Computed values

According to DFT-PBE, HfZrSe4 (Pmmn) has a theoretical band-gap energy of 0.24 eV.
At the rev-vdW-DF2 level, Fe7Ru (P-6m2) (at 8 GPa) (remark: doubtful) shows a volume of 10.2 A^3/atom.
According to rev-vdW-DF2, WTiSeTe3 (P3m1) (at 3 GPa) has a volume change of -7.049 %.
According to DFT-PBE, a 2D form of WMoS2Se2 (+3.2% uniaxial strain along a shortest lattice vector) has an E_vac − E_CBM of 4.14 eV.